Calculated properties

| compound | space group | case | theory | remark | result | lab value |
|---|---|---|---|---|---|---|
| Cd5S2Se2Te | I-4m2 | (100) surface plane, thickness t = 4.3 Å | DFT-PBEsol | - | surface energy σ 0.29 J m⁻² | - |
| B2PSb | P3m1 | (11-20) surface plane, thickness t = 8.7 Å | DFT-r2SCAN | - | E_vac − E_CBM 4.49 eV | - |
| orthorhombic tridymite (SiO2) | C2221 | (110) surface, 13.0 Å film | DFT-PBE | - | ionization potential 6.46 eV | SiO2 (amorphous): ionisation energy = 9.4 eV |
| ZnCdIn4O8 | F-43m | neutral Zn self-interstitial (Zn_i), 28-atom cell, chemical potentials of the pure elements | DFT-PBEsol | doubtful | E_f 2.36 eV | - |